{"compound": "Ga-Zn-O in the amorphous phase (Ga:Zn at. ratio 1:1)", "system": "Ga atom (bonded to 6 O; 2.95 Å from the defect) at interstitial H (charge -1; as H on metal; nearest metals Ga at 1.6 Å, Zn at 2.1 Å, Ga at 2.9 Å, Zn at 3.0 Å and Zn at 3.3 Å)", "method": "LAK on r2SCAN geometries", "remark": "such values missed their lab check; a learned potential made the glass; usually not the lowest form at this charge", "quadrupole coupling C_Q of ⁷¹Ga [MHz]": 13.6}
{"compound": "a 6-layer stack of BN in Ab Ca Ab Bc Ab Bc stacking", "system": "sites lettered from the bottom, anions in capitals", "method": "HSE06-D3(BJ) on r2SCAN+rVV10 geometries", "remark": "not checked against measurements", "electrostatic potential step (vacuum above minus below) [mV]": 118.9, "out-of-plane 2D polarization (positive upward) [pC/m]": 1.053}
{"compound": "amorphous In-Ga-Zn oxide (In:Ga:Zn = 1:1:2)", "system": "O atom (bonded to 1 In, 1 Ga and 2 Zn; 2.65 Å from the defect) at interstitial H (charge -1; as a hydroxyl; nearest metals Ga at 2.3 Å, Ga at 2.4 Å, In at 2.8 Å, In at 2.8 Å and Zn at 2.9 Å)", "method": "r2SCAN", "remark": "such values missed their lab check; a learned potential made the glass; it may ionize in a larger cell; metals trap two of the electrons, and in HSE06 such forms are almost never as stable as charge +1; includes a lasting rearrangement of the glass", "quadrupole coupling C_Q of ¹⁷O [MHz]": -2.33, "field-gradient asymmetry η": 0.82}
{"compound": "baddeleyite-type HfO2", "system": "La–S complex (LaHf–SO), charge 0, spin 1/2, on the O site with 3 Hf at a mean 2.08 Å, about C1 symmetry, nucleus: Hf with 7 O at 2.05 to 2.26 Å and 1 S at 2.74 Å, 2.74 Å from the atom with the most spin", "method": "r2SCAN on HSE06 geometries", "remark": "this charge is never the stable one; the isotropic part lacks core polarization", "isotropic ¹⁷⁷Hf hyperfine coupling a [MHz]": -10.8, "axial ¹⁷⁷Hf hyperfine coupling b (A∥ = a + 2b) [MHz]": 0.30}
{"compound": "clean Rh(111)", "system": "ordered monolayer of the alkyne C8H6 (R-C≡CH → RCC* + ½ H2, R = phenyl), surface density 3.22 molecules per nm², 1 in each cell", "method": "rev-vdW-DF2", "remark": "this kind of calculation missed its lab check; such changes were mostly too negative", "change in work function on coating [eV]": -1.38}
{"compound": "CH3CH2CHCH2* dissociation to CH3CHCHCH2* + H* at the (100) surface of iridium", "method": "r2SCAN+rVV10//rev-vdW-DF2", "remark": "the same calculation in rev-vdW-DF2 missed its lab check", "activation barrier from the adsorbed reactant [eV]": 0.25, "energy of the transition state relative to the gas-phase reactant [eV]": -1.82}
{"compound": "single Mn atom adsorbed on Ni(100)", "method": "transition-state theory on r2SCAN+rVV10 with RPBE's prefactor", "remark": "this method missed its lab check on barriers", "rate per path of hopping in the easiest direction (25 °C) [s⁻¹]": 7500, "rate per path of hopping in the easiest direction (100 °C) [s⁻¹]": 400000, "rate per path of hopping in the easiest direction (250 °C) [s⁻¹]": 3.8e+07, "rate per path of hopping in the easiest direction (400 °C) [s⁻¹]": 4.7e+08}
{"compound": "Mg at an Ru site in a-Ru80P20", "system": "sample mean, one value per site", "method": "r2SCAN", "remark": "not checked against measurements; a learned potential made the glass", "substitution energy (against bulk Mg and bulk Ru) [eV]": -0.33}
{"compound": "displacement of 2 H2O from [Pb(C2H3N3)(H2O)5]²⁺(aq) by C2H3N3(aq) to form [Pb(C2H3N3)2(H2O)3]²⁺(aq)", "system": "ligand, in any protonation state: 1,2,4-triazole", "method": "r2SCAN-D4/SMD//B3LYP-D4 with no outer waters", "remark": "the same calculation in ωB97M-V/SMD missed its lab check; the method's mean absolute error on like measurements is 10.1 log units", "log10 of the binding constant at 25 °C": -0.6}
{"compound": "Nd-doped monoclinic ZrO2 (P21/c) with Nd on 6.25% of cation sites and charge-compensating vacancies on 1.56% of O sites", "system": "lattice-matched to the polar phase's (111) plane under +2% biaxial strain, own minimum-energy orientation, cation disorder from a single Zr30Nd2O63 SQS", "method": "r2SCAN+rVV10", "mean Born effective charge of Nd [e]": 4.18, "mean Born effective charge of Zr [e]": 5.29, "mean Born effective charge of O [e]": -2.65}
{"compound": "reaction CH4* → CH3* + H* on Si-terminated C54-TiSi2(111) precovered with 10.3 CH3 per nm²", "system": "1.36 nm² surface supercell", "method": "r2SCAN+rVV10//rev-vdW-DF2", "remark": "the same calculation in rev-vdW-DF2 missed its lab check on clean surfaces' barriers; the layer has a lower arrangement that the search missed; the barrier may be too high, as the path starts above the reactants' lowest state; the surface itself rearranges; counts from the reactant's rearranged layer; the top may be too high, as its layer is in a higher form than the reactant's; may include a further rebuilding of the surface", "energy of the transition state relative to the gas-phase reactant [eV]": 3.19, "energy of the transition state less that on the clean surface, both relative to the gas [eV]": 1.88}
{"compound": "alpha-quartz SiO2", "system": "Ga–Zr complex (GaSi–ZrSi), spin state with total moment 2 μB for defect charge +1 and 1 μB for defect charge 0, metastable form of the defect at charge +1", "method": "r2SCAN", "remark": "the same atoms are lower as another defect; one charge would lose its carrier to a band; depends on the cell's size; such values missed their lab check", "effective phonon energy (charge +1, along the +1/0 configuration coordinate) [meV]": 20, "relaxation energy (charge 0, from the geometry of charge +1) [eV]": 0.42, "Huang Rhys factor (charge 0, from the geometry of charge +1)": 5.5, "effective phonon energy (charge 0, along the +1/0 configuration coordinate) [meV]": 30, "emission width at 0 K (electron capture at charge +1) [eV]": 0.50}